Calculated properties

Compound; Symmetry; Case; Functional; Remark; Result
Cd2SSe; P4/nmm, No. 129; -; r2SCAN+rVV10; -; average volume per atom 21.5 Å³/atom
Ge3Si3N8; C2, No. 5; -; evGW@r2SCAN; -; computed E_gap 5.42 eV
Cu2BiAlSe4 (copper bismuth aluminum selenide); I-42m, No. 121; -; N12; -; m_e* 0.67 m₀
BI3; P6_3/m, No. 176; at 8 GPa; DFT-LDA; -; m_e* 0.52 m₀
SnSiO3; R3m, No. 160; -; r2SCAN+SOC; -; hole effective mass (harmonic mean over directions) 0.428 m₀
KInS; Cmcm; -; DFT (PBEsol); -; average volume per atom 28.1 Å³/atom
CsKNa2Te2 (cesium potassium sodium telluride); I-4m2, No. 119; -; DFT (PBEsol); -; average volume per atom 36.7 Å³/atom
Mg3BeN2O; P4/mmm, No. 123; -; MACE-MPA-0 (machine-learned potential); -; "second-order elastic constant C44 62.02 GPa; polycrystalline Poisson's ratio ν (Hill average) 0.252; polycrystalline longitudinal elastic wave velocity v_l 9.614 km s⁻¹; transverse sound velocity v_t of the polycrystalline aggregate 5.536 km s⁻¹; Debye temperature from elastic wave velocities 839.9 K"
Ni-Mn compound Ni2Mn; P-3m1, No. 164; -; DFT-LDA; not the ground state; net magnetic moment μ 0.82 μ_B/atom
BaCaMg4P4 (barium calcium magnesium phosphide); Cmmm, No. 65; -; hybrid DFT (HSE06); -; "density 2.917 g/cm3; average nearest-neighbor distance ⟨d_NN⟩ 2.740 Å; cell parameter a 5.880 Å; b 13.14 Å; c-axis lattice parameter 5.873 Å; average distance from the P site to its 4 nearest neighbors 2.569 Å"
In2Ga3As2Bi3; Imm2; -; mBEEF; -; density of states within about 0.2 eV of the Fermi energy 0.085 states/eV per atom
B-Ta2O5; C2/c; -4.5% uniaxial strain along [100]; AK13; -; m_e* 1.64 m₀
Nb-Mn compound Nb3Mn; P4/nmm, No. 129; -; PET-OMat-S (machine-learned potential); not the ground state; "second-order elastic constant C44 0.47 GPa; polycrystalline Poisson's ratio ν (Hill average) 0.469"
PtAuPb2; R-3m; -; WC; -; "density of states within about 0.2 eV of the Fermi energy 0.432 states/eV per atom; mean Fermi speed 10.30 10⁵ m/s"
B5AlP5As; P3m1; -3% uniaxial strain along [11-20]; vdW-DF-cx; -; density of states within about 0.4 eV of the Fermi energy 0.121 states/eV per atom
Pd7PbP2 (palladium lead phosphide); I4/mmm, No. 139; +2.4% biaxial strain in the (001) plane, other dimensions held; DFT (PBEsol); -; "energy difference ΔE with respect to the unstrained lattice 20.96 meV/atom; mean in-plane normal stress in the tension-positive convention 8.428 GPa"